reaction Cu(hfac)(vtms)(g) + 8/3 NH3(g) → Cu(s) + vtms(g) + 3/2 C2H2(g) + 2 CO(g) + 4/3 N2(g) + 6 HF(g), hfac: hexafluoroacetylacetonate, vtms: vinyltrimethylsilane, SiC5H12
functional: ωB97M(2) with measured sublimation enthalpies
remark: the same calculation in ωB97M-V missed its lab check
enthalpy change of the reaction at 298 K: 2.84 eV